DFT results

| formula | space group | system | method | V/N [Å^3/atom] |
|---|---|---|---|---|
| monoclinic MgV2O2F8 | C2/m | - | HSE06+D3 | 14.3 |
| tetragonal V5Pd | P4/mmm | +0.8% isotropic strain within the (001) plane | GGA-PBEsol | 13.4 |
| orthorhombic CsNa5As2 | Immm | - | LDA | 30.5 |
| orthorhombic WMoRu5Ag | Amm2 | +0.8% isotropic strain within the (001) plane | PET-MAD-S 1.6 (machine-learned potential) | 14.4 |